Relaxed structures from a DFT study of interstitial O near the interface of amorphous HfO2 on amorphous Al2O3

They can include metastable forms and reference structures, such as a clean host or a free molecule. Learned potentials proposed many of the starting structures, and made any amorphous part.

A periodic cell (Al52Hf40O159, charge -1, net moment 1 μB), relaxed in r2SCAN:
251
Lattice="11 0 0 0 11 0 0 0 23.3476" pbc="T T T"
O 6.611 2.663 0.011
O 0.703 4.499 0.132
Al 3.327 7.153 0.148
Hf 10.968 6.542 0.23
Hf 1.181 9.545 0.324
Hf 4.67 2.227 0.437
O 2.421 0.192 0.475
O 9.624 2.999 0.528
O 3.75 5.464 0.66
O 6.983 7.204 0.653
Hf 8.154 1.705 0.866
Hf 4.446 10.016 1.027
O 8.876 10.807 0.994
O 1.404 7.665 1.206
Hf 8.013 8.921 1.185
O 9.834 7.994 1.329
O 4.419 7.81 1.498
O 0.94 1.893 1.613
O 7.516 4.955 1.619
O 6.3 9.988 1.739
Hf 5.498 5.793 1.856
O 4.37 1.03 2.003
O 5.088 3.68 1.953
Hf 0.054 3.694 2.115
O 10.245 5.561 2.078
O 0.592 9.988 2.201
O 3.063 9.806 2.533
Hf 2.235 0.687 2.708
O 7.112 1.526 2.707
O 1.706 4.332 2.936
Hf 0.138 8.124 2.999
O 8.067 9.099 3.286
Hf 8.535 5.266 3.377
O 9.543 3.392 3.508
O 6.777 6.483 3.492
Hf 5.269 2.558 3.649
O 4.318 6.214 3.592
O 1.8 7.154 3.631
Hf 3.597 8.124 3.576
Hf 6.874 10.69 3.733
O 3.46 1.676 4.119
O 9.617 7.016 4.116
O 5.116 9.476 4.112
O 7.042 3.886 4.285
O 1.164 0.836 4.383
O 8.843 0.389 4.531
Hf 2.624 5.124 4.452
O 4.475 4.071 4.62
O 0.047 9.031 4.824
Hf 8.391 2.358 4.943
Hf 7.661 7.886 4.881
O 6.357 1.428 5.164
Hf 5.813 5.479 5.416
Hf 10.701 10.957 5.377
O 1.892 3.495 5.496
O 7.918 5.897 5.583
O 3.323 8.107 5.599
O 6.94 9.791 5.661
O 1.446 6.042 5.925
O 5.924 7.474 5.933
Hf 2.586 1.577 6.029
O 10.263 1.953 6.071
O 10.173 5.054 6.063
Hf 10.607 7.169 6.09
Hf 4.873 9.285 6.237
O 4.131 0.188 6.272
O 8.93 8.451 6.326
O 3.964 5.551 6.632
O 8.174 3.108 6.795
O 1.407 10.975 6.765
O 4.247 2.731 6.9
Hf 0.736 4.171 6.986
Hf 5.621 1.252 7.31
O 0.958 8.204 7.323
O 6.385 4.979 7.355
Hf 8.503 5.018 7.419
Hf 2.718 7.05 7.401
O 9.936 10.611 7.385
Hf 7.973 9.857 7.472
O 7.73 0.835 7.646
O 1.606 2.406 7.814
O 9.73 6.743 7.889
O 5.875 10.154 7.941
Hf 9.491 1.777 8
O 3.77 8.7 8.034
Hf 4.706 4.232 8.222
O 1.591 5.446 8.315
Hf 0.725 9.955 8.34
O 10.121 3.795 8.362
O 5.957 2.634 8.808
O 4.018 0.92 8.911
O 4.024 6.076 9.284
O 8.352 9.136 9.301
O 0.022 0.807 9.358
O 8.342 5.439 9.501
O 3.262 3.585 9.582
Hf 4.336 9.962 9.558
Hf 2.184 1.746 9.671
Hf 9.406 7.299 9.819
O 2.155 10.401 9.779
O 8.91 2.186 9.946
O 10.995 8.662 9.922
O 1.918 7.426 9.979
O 5.827 8.483 10.131
Hf 2.174 5.253 10.212
O 0.904 3.702 10.506
Hf 9.539 4.049 10.485
O 5.837 0.017 10.623
Hf 5.411 2.071 10.703
O 5.493 4.105 10.92
Hf 4.69 7.058 10.929
O 10.546 5.989 10.963
Hf 7.303 9.646 11.051
O 3.594 8.795 11.217
Hf 10.181 0.893 11.269
O 3.593 1.654 11.327
Hf 1.479 8.953 11.431
O 8.441 7.878 11.51
O 1.221 1.433 11.648
O 8.275 0.305 11.744
O 3.146 6.03 11.931
O 8.255 4.431 12.048
O 10.161 2.761 12.088
Al 6.526 4.706 12.127
O 6.231 6.481 12.09
O 10.91 10.122 12.109
Al 0.868 3.203 12.229
O 6.403 2.111 12.591
Al 10.729 6.269 12.73
Al 2.674 1.228 12.786
O 1.063 7.475 12.853
Al 7.546 7.356 12.991
O 6.887 9.106 12.995
O 0.66 4.801 13.086
O 2.078 10.427 13.21
Al 8.064 1.366 13.27
O 2.194 2.921 13.407
O 9.087 6.322 13.565
Al 2.692 6.617 13.609
O 4.173 0.643 13.671
O 9.786 0.761 13.67
O 6.597 4.589 13.904
Al 0.265 10.673 13.881
Al 8.382 4.552 13.992
O 3.5 8.194 13.995
Al 5.572 1.583 14.093
O 8.599 2.812 14.279
Al 3.536 10.01 14.278
O 4.347 5.866 14.423
O 6.963 0.51 14.467
Al 6.804 9.749 14.649
Al 1.492 4.092 14.697
O 6.742 7.298 14.741
O 0.831 1.187 14.892
Al 10.174 2.112 14.91
Al 4.876 7.531 14.998
Al 5.348 4.613 15.115
O 1.93 5.841 15.087
O 10.777 9.644 15.248
O 5.17 2.809 15.341
O 10.791 3.821 15.332
O 5.147 9.495 15.271
O 8.179 9.195 15.627
O 8.404 5.201 15.804
O 2.994 10.764 15.798
Al 8.164 7.319 15.911
O 2.351 3.183 16.015
Al 2.143 1.321 16.064
O 9.935 7.092 16.239
O 9.598 1.204 16.321
Al 9.292 10.406 16.382
Al 10.206 5.183 16.454
Al 0.017 8.462 16.551
O 4.279 7.332 16.662
Al 2.236 6.256 16.831
O 5.804 4.877 16.868
Al 4.296 10.293 17.009
Al 5.453 2.395 17.116
O 1.588 7.92 17.192
O 5.229 0.729 17.273
O 7.202 2.827 17.335
Al 7.591 4.63 17.309
O 0.678 5.514 17.381
O 7.311 7.16 17.489
Al 8.461 1.633 17.565
O 7.966 10.955 17.616
O 10.304 9.701 17.688
O 2.428 1.529 17.772
Al 2.508 3.375 17.803
Al 5.568 7.608 17.815
O 9.547 4.337 17.93
O 3.155 5.172 17.909
O 5.493 9.331 18.025
O 2.93 10.053 18.237
O 4.371 3.152 18.398
Al 4.869 4.962 18.463
Al 2.072 8.652 18.737
Al 6.857 10.203 18.718
O 1.132 3.551 18.964
O 7.566 5.095 19.042
O 9.1 2.007 19.133
Al 0.101 5.052 19.063
O 5.276 6.574 19.182
Al 2.634 0.492 19.28
Al 7.968 6.926 19.265
Al 10.613 10.363 19.342
O 9.702 6.813 19.482
O 7.64 8.811 19.51
O 0.805 0.619 19.579
Al 8.769 3.804 19.573
O 0.625 8.963 19.714
O 3.007 7.902 20.003
O 6.648 0.415 20.062
O 1.068 6.225 20.057
Al 0.947 2.301 20.195
O 2.711 1.997 20.299
O 5.307 4.422 20.278
Al 3.935 3.217 20.444
Al 8.234 1.229 20.536
O 10.203 4.204 20.544
Al 10.932 7.535 20.479
O 9.388 10.745 20.527
O 3.704 10.623 20.586
O 7.776 3.021 20.827
Al 2.647 6.31 20.87
Al 5.679 6.057 21.008
O 7.234 6.917 21.001
Al 5.25 0.266 21.241
O 2.958 4.54 21.202
Al 7.228 8.662 21.223
Al 3.954 8.858 21.19
O 5.031 2.234 21.46
O 5.641 9.351 21.468
Al 6.376 3.438 21.703
O 4.312 6.953 21.773
O 0.446 2.431 21.898
O 10.952 8.049 22.183
O 8.332 1.047 22.292
Al 10.312 3.839 22.36
Al 9.388 10.635 22.406
O 6.335 5.052 22.456
O 1.955 6.381 22.541
O 8.312 9.186 22.47
O 9.366 5.47 22.732
O 0.113 10.962 22.765
O 3.147 8.921 22.874
O 5.098 0.339 23.008
Al 2.494 4.578 22.989
Al 1.306 1.52 23.218
O 2.814 2.812 23.267
Al 7.733 5.717 23.344

A periodic cell (Al52Hf40O159), relaxed in r2SCAN:
251
Lattice="11 0 0 0 11 0 0 0 23.3476" pbc="T T T"
O 6.548 2.657 0.043
O 0.687 4.448 0.121
Al 3.433 7.049 0.121
Hf 10.975 6.487 0.23
Hf 1.181 9.462 0.291
Hf 4.631 2.156 0.436
O 2.413 0.126 0.479
O 9.589 2.964 0.513
O 3.804 5.353 0.646
O 7.002 7.178 0.634
Hf 8.116 1.672 0.847
Hf 4.449 9.965 1.047
O 8.854 10.798 1.006
O 1.366 7.619 1.24
Hf 8.029 8.87 1.157
O 9.841 7.956 1.332
O 0.907 1.834 1.601
O 7.483 4.912 1.606
O 4.438 7.647 1.581
O 6.306 9.914 1.722
Hf 5.523 5.681 1.912
O 4.361 0.938 2.014
Hf 0 3.632 2.085
O 5.019 3.62 2.09
O 10.207 5.507 2.06
O 0.605 9.956 2.176
O 3.07 9.698 2.57
Hf 2.187 0.596 2.672
O 7.016 1.484 2.682
O 1.649 4.309 2.891
Hf 0.163 8.085 2.979
O 8.113 9.067 3.263
Hf 8.521 5.263 3.367
O 9.493 3.38 3.506
O 6.774 6.506 3.473
Hf 5.29 2.412 3.645
O 1.863 7.062 3.617
Hf 3.678 8.028 3.582
Hf 6.922 10.632 3.698
O 4.349 5.916 3.78
O 3.392 1.709 4.051
O 9.656 6.996 4.105
O 5.146 9.434 4.084
O 6.952 3.893 4.264
O 1.12 0.812 4.354
Hf 2.498 5.124 4.412
O 8.83 0.38 4.473
O 0.133 9 4.797
Hf 7.711 7.873 4.867
Hf 8.394 2.347 4.961
O 6.386 1.403 5.168
O 4.557 3.704 5.251
Hf 10.661 10.905 5.377
O 1.835 3.52 5.48
Hf 5.871 5.498 5.549
O 7.965 5.876 5.55
O 3.384 8.081 5.59
O 6.958 9.781 5.627
Hf 2.459 1.533 5.934
O 10.22 1.896 6.028
O 1.545 6.076 5.965
O 5.982 7.493 5.953
O 10.289 5.118 6.108
Hf 10.681 7.226 6.113
O 4.109 0.249 6.215
Hf 4.883 9.334 6.206
O 8.996 8.519 6.262
O 4.315 2.946 6.497
O 1.35 10.973 6.711
O 8.218 3.164 6.776
O 4.117 5.624 6.867
Hf 0.848 4.262 7.087
Hf 5.671 1.27 7.262
O 1.016 8.249 7.344
O 6.532 5.063 7.429
Hf 8.623 5.062 7.432
Hf 2.792 7.103 7.439
O 9.919 10.633 7.4
Hf 7.983 9.87 7.45
O 7.734 0.863 7.574
O 1.666 2.422 7.748
O 9.75 6.84 7.881
O 5.88 10.228 7.87
Hf 9.502 1.808 7.995
O 3.796 8.783 8.017
O 10.204 3.813 8.353
O 1.63 5.599 8.394
Hf 0.71 9.99 8.381
Hf 4.952 4.51 8.574
O 5.933 2.661 8.695
O 4.025 1.042 8.78
O 0.002 0.887 9.332
O 8.302 9.145 9.27
O 3.307 3.672 9.477
O 8.416 5.479 9.478
O 4.184 6.172 9.486
Hf 4.307 10.094 9.525
Hf 2.204 1.848 9.646
O 2.167 10.527 9.689
Hf 9.468 7.37 9.838
O 8.859 2.261 9.899
O 0 8.764 9.913
O 5.717 8.592 10.167
Hf 2.264 5.358 10.3
O 2.258 7.441 10.301
O 5.909 0.117 10.462
O 0.99 3.753 10.509
Hf 9.546 4.089 10.494
Hf 5.469 2.081 10.658
O 5.669 4.157 10.682
O 10.563 6.041 10.987
Hf 7.274 9.658 11.021
Hf 4.422 7.372 11.117
Hf 10.186 0.895 11.262
O 3.636 1.716 11.279
O 3.606 9.256 11.362
O 8.407 7.902 11.479
Hf 1.499 8.983 11.47
O 1.246 1.451 11.602
O 8.264 0.333 11.708
O 10.171 2.776 12.042
O 8.224 4.496 12.007
Al 6.49 4.846 12.031
O 3.212 5.872 12.097
O 6.113 6.587 12.073
O 10.89 10.152 12.122
Al 0.878 3.225 12.215
O 6.371 2.134 12.545
Al 2.684 1.236 12.742
Al 10.73 6.294 12.762
O 1.076 7.491 12.903
Al 7.496 7.391 12.965
O 6.867 9.146 12.976
O 0.622 4.795 13.11
Al 8.055 1.387 13.24
O 2.037 10.461 13.244
O 2.179 2.904 13.407
O 4.171 0.648 13.628
O 9.771 0.796 13.65
O 9.053 6.356 13.554
Al 2.696 6.57 13.678
O 6.538 4.62 13.819
Al 8.328 4.584 13.948
O 3.55 8.178 13.911
Al 0.244 10.697 13.898
Al 5.557 1.602 14.061
O 8.579 2.847 14.231
Al 3.533 10.021 14.241
O 6.949 0.536 14.433
O 4.318 5.876 14.524
Al 6.792 9.775 14.635
Al 1.465 4.067 14.708
O 6.724 7.312 14.725
O 0.785 1.196 14.926
Al 10.139 2.128 14.91
Al 4.879 7.543 15.012
Al 5.349 4.615 15.105
O 1.886 5.82 15.121
O 5.172 2.815 15.322
O 5.135 9.509 15.257
O 10.748 9.652 15.254
O 10.771 3.811 15.356
O 8.154 9.203 15.62
O 8.364 5.2 15.783
O 2.988 10.755 15.78
Al 8.147 7.317 15.89
O 2.343 3.168 16.018
Al 2.124 1.304 16.063
O 9.917 7.084 16.23
O 9.539 1.206 16.299
Al 9.273 10.404 16.38
Al 10.173 5.174 16.451
Al 10.996 8.458 16.547
O 4.271 7.388 16.676
O 5.788 4.875 16.868
Al 2.18 6.231 16.854
Al 4.291 10.271 16.991
Al 5.428 2.386 17.099
O 1.561 7.904 17.202
O 5.203 0.723 17.257
O 7.17 2.824 17.34
Al 7.574 4.628 17.308
O 0.632 5.503 17.409
O 7.308 7.151 17.486
Al 8.426 1.627 17.561
O 7.952 10.946 17.626
O 10.28 9.69 17.69
O 2.403 1.508 17.774
Al 2.484 3.354 17.803
Al 5.567 7.607 17.823
O 9.497 4.324 17.919
O 3.126 5.168 17.922
O 5.491 9.329 18.037
O 2.93 10.027 18.236
O 4.343 3.141 18.392
Al 4.845 4.952 18.45
Al 2.069 8.63 18.743
Al 6.855 10.185 18.724
O 1.111 3.532 18.971
O 9.066 1.996 19.131
Al 0.071 5.032 19.079
O 7.541 5.087 19.054
O 5.264 6.557 19.184
Al 2.62 0.462 19.271
Al 7.971 6.912 19.257
Al 10.596 10.341 19.338
O 9.702 6.786 19.492
O 7.647 8.796 19.515
O 0.793 0.587 19.579
Al 8.733 3.785 19.57
O 0.613 8.941 19.717
O 2.984 7.869 20.031
O 6.628 0.392 20.069
O 1.049 6.182 20.099
Al 0.936 2.268 20.187
O 2.7 1.959 20.299
O 5.293 4.388 20.273
Al 3.924 3.182 20.423
Al 8.21 1.214 20.529
O 10.172 4.177 20.539
Al 10.932 7.513 20.485
O 9.381 10.746 20.533
O 3.682 10.578 20.608
O 7.76 2.998 20.848
Al 2.636 6.264 20.881
Al 5.696 6.022 20.98
O 7.241 6.899 21.001
Al 5.232 0.23 21.241
O 2.946 4.494 21.208
Al 7.232 8.64 21.223
Al 3.958 8.82 21.197
O 5.007 2.197 21.47
O 5.643 9.322 21.483
Al 6.344 3.412 21.701
O 4.332 6.908 21.774
O 0.418 2.387 21.89
O 10.998 8.02 22.199
O 8.278 1.012 22.295
Al 10.292 3.804 22.337
O 6.34 5.025 22.436
Al 9.381 10.626 22.397
O 8.338 9.159 22.46
O 1.99 6.333 22.583
O 9.363 5.443 22.73
O 0.108 10.917 22.771
O 3.197 8.844 22.929
O 5.07 0.297 23.019
Al 2.489 4.514 22.989
Al 1.273 1.453 23.202
O 2.785 2.745 23.275
Al 7.723 5.695 23.319

A periodic cell (Al52Hf40O159, charge +2), relaxed in r2SCAN:
251
Lattice="11 0 0 0 11 0 0 0 23.3476" pbc="T T T"
Al 3.321 7.119 0.006
O 0.746 4.492 0.132
Hf 0.061 6.529 0.191
Hf 1.185 9.456 0.337
Hf 4.69 2.299 0.421
O 9.653 3.076 0.5
O 3.768 5.405 0.527
O 2.41 0.142 0.551
O 7.132 7.256 0.639
Hf 8.171 1.811 0.772
Hf 4.539 9.97 0.929
O 10.112 8.251 1.11
Hf 8.103 8.934 1.059
O 1.753 7.55 1.174
O 4.422 7.771 1.352
O 8.619 10.968 1.477
O 7.47 4.985 1.601
O 0.966 1.911 1.668
O 6.339 9.809 1.738
Hf 5.368 5.789 1.834
O 4.419 1.149 2.01
O 5.059 3.738 2.026
O 10.233 5.709 2.038
Hf 0.046 3.758 2.111
O 0.96 9.732 2.389
O 7.017 1.7 2.568
O 3.498 9.921 2.634
Hf 2.329 0.678 2.712
O 1.622 4.355 3.021
Hf 2.941 7.984 3.01
Hf 10.706 8.122 3.091
O 8.452 8.973 3.14
Hf 7.397 10.848 3.335
Hf 8.384 5.216 3.36
O 3.908 6.194 3.374
O 9.524 3.469 3.518
O 6.534 6.432 3.541
Hf 5.323 2.482 3.595
O 1.281 7.019 3.693
O 3.438 1.822 4.104
O 9.398 6.907 4.2
O 7.043 3.885 4.286
O 8.976 0.515 4.44
O 1.191 0.823 4.402
O 4.396 4.224 4.626
Hf 2.38 5.298 4.559
O 6.285 9.695 4.615
Hf 7.447 7.931 4.694
O 3.202 8.515 4.915
O 10.8 9.042 4.898
Hf 8.39 2.46 5.044
O 6.513 1.41 5.115
Hf 10.706 10.981 5.441
O 1.836 3.567 5.546
Hf 5.659 5.69 5.687
O 7.705 6.03 5.747
O 5.026 3.447 5.789
Hf 2.444 1.569 5.964
O 5.788 7.667 5.966
Hf 4.594 9.333 5.96
O 4.133 0.335 6.071
O 1.226 6.11 6.083
Hf 10.417 7.208 6.123
O 10.236 2.012 6.171
O 10.014 5.084 6.166
O 8.578 8.635 6.161
O 3.746 5.951 6.439
O 1.359 10.976 6.77
O 4.217 2.991 6.855
O 8.043 3.155 6.895
Hf 0.629 4.162 7.048
Hf 5.665 1.171 7.233
O 0.824 8.246 7.334
O 9.866 10.589 7.388
Hf 8.389 5.087 7.5
O 7.695 0.786 7.581
O 6.237 5.113 7.566
Hf 2.469 7.044 7.642
Hf 7.913 9.792 7.59
O 5.857 10.132 7.626
O 1.624 2.412 7.783
O 3.651 8.763 7.799
O 9.479 6.957 7.876
Hf 9.408 1.786 8.086
O 10.061 3.784 8.415
O 1.532 5.363 8.397
Hf 0.619 9.983 8.396
O 3.914 0.85 8.605
O 5.933 2.427 8.865
Hf 4.998 4.255 8.899
O 10.943 0.839 9.351
O 4.171 6.037 9.446
O 8.372 9.227 9.376
Hf 4.256 9.946 9.395
Hf 2.253 1.74 9.595
O 3.219 3.611 9.611
O 8.367 5.457 9.557
O 2.135 10.421 9.713
Hf 9.431 7.337 9.887
O 2.137 7.372 9.892
O 10.951 8.743 9.935
O 8.803 2.209 9.996
O 5.776 8.496 10.022
Hf 2.155 5.329 10.314
O 5.885 10.964 10.339
O 0.834 3.787 10.52
Hf 9.589 4.047 10.528
O 5.695 4.024 10.815
Hf 5.684 1.873 10.854
O 10.571 6.051 10.991
Hf 4.576 7.227 11.015
Hf 7.254 9.618 11.078
O 3.781 1.572 11.206
O 3.616 9.028 11.222
Hf 10.188 0.855 11.303
Hf 1.504 8.924 11.372
O 1.329 1.458 11.536
O 8.396 7.889 11.511
O 8.232 0.295 11.761
O 3.199 5.99 12.014
O 10.204 2.709 12.094
O 8.29 4.443 12.074
Al 6.569 4.769 12.12
O 6.187 6.51 12.064
O 10.981 10.144 12.107
Al 0.914 3.184 12.202
Al 2.78 1.22 12.69
O 6.483 2.108 12.694
Al 10.763 6.279 12.768
O 1.116 7.478 12.821
Al 7.531 7.349 13.012
O 6.829 9.103 12.999
O 0.686 4.787 13.069
O 2.137 10.469 13.195
Al 8.128 1.341 13.346
O 2.27 2.904 13.344
O 4.284 0.629 13.587
O 9.099 6.345 13.565
Al 2.746 6.617 13.644
O 9.833 0.745 13.665
O 6.607 4.591 13.889
O 3.583 8.199 13.943
Al 0.351 10.687 13.883
Al 8.404 4.548 14.014
Al 5.627 1.556 14.184
Al 3.598 10.028 14.239
O 8.646 2.809 14.299
O 7.02 0.483 14.524
O 4.383 5.864 14.466
Al 1.537 4.096 14.667
O 6.772 7.306 14.746
Al 6.835 9.72 14.676
O 0.874 1.212 14.882
Al 10.236 2.123 14.916
Al 4.912 7.53 15.013
Al 5.383 4.606 15.142
O 1.952 5.851 15.071
O 10.838 9.635 15.202
O 10.839 3.829 15.317
O 5.179 9.497 15.291
O 5.216 2.792 15.395
O 8.236 9.181 15.611
O 3.1 10.84 15.749
O 8.439 5.204 15.803
Al 8.219 7.309 15.907
Al 2.205 1.359 16.03
O 2.412 3.211 15.978
O 9.992 7.078 16.21
O 9.661 1.21 16.318
Al 10.263 5.192 16.437
Al 9.332 10.412 16.355
Al 0.072 8.451 16.495
O 4.3 7.33 16.669
Al 2.303 6.263 16.814
O 5.857 4.894 16.879
Al 4.349 10.311 16.99
O 1.639 7.921 17.145
Al 5.522 2.387 17.167
Al 7.643 4.665 17.331
O 0.752 5.494 17.346
O 5.338 0.71 17.362
O 7.26 2.853 17.351
O 7.357 7.169 17.485
Al 8.524 1.656 17.558
O 10.357 9.685 17.624
O 8.027 10.976 17.606
O 2.514 1.557 17.736
Al 2.549 3.397 17.773
Al 5.608 7.616 17.808
O 9.607 4.388 17.94
O 3.21 5.175 17.909
O 5.514 9.329 18.011
O 2.965 10.076 18.181
O 4.428 3.162 18.42
Al 4.923 4.978 18.459
Al 2.133 8.661 18.677
Al 6.844 10.276 18.671
O 1.185 3.532 18.948
Al 0.177 5.028 19.016
O 9.131 2.065 19.132
O 7.622 5.129 19.071
Al 2.699 0.507 19.235
O 5.329 6.585 19.18
Al 10.706 10.376 19.218
Al 8 6.989 19.271
O 0.869 0.633 19.532
O 9.716 6.918 19.508
O 7.611 8.877 19.502
Al 8.828 3.85 19.588
O 0.701 8.998 19.669
O 3.073 7.914 19.94
O 1.119 6.253 19.95
O 6.702 0.437 20.093
Al 1.015 2.293 20.192
O 2.768 1.979 20.292
O 5.375 4.439 20.278
Al 3.993 3.205 20.373
Al 0.016 7.566 20.431
O 9.463 10.788 20.375
Al 8.271 1.281 20.52
O 10.28 4.242 20.54
O 3.793 10.632 20.532
Al 2.695 6.298 20.758
O 7.869 3.054 20.892
Al 5.732 6.098 20.985
O 7.27 6.989 21.017
O 2.993 4.522 21.109
Al 3.987 8.884 21.143
Al 5.284 0.321 21.25
Al 7.243 8.733 21.211
O 5.081 2.254 21.426
Al 6.396 3.505 21.644
O 5.662 9.382 21.604
O 4.329 6.963 21.724
O 0.469 2.395 21.898
Al 9.564 10.621 22.113
O 0.107 8.086 22.151
O 8.474 0.991 22.301
Al 10.366 3.853 22.326
O 6.382 5.109 22.435
O 1.95 6.324 22.417
O 8.419 9.297 22.417
O 9.439 5.532 22.726
O 3.122 8.944 22.797
Al 2.505 4.539 22.878
O 0.088 10.943 22.899
O 5.15 0.422 23.032
O 2.815 2.778 23.228
Al 1.33 1.524 23.269
O 6.62 2.745 23.316
Al 7.777 5.739 23.325
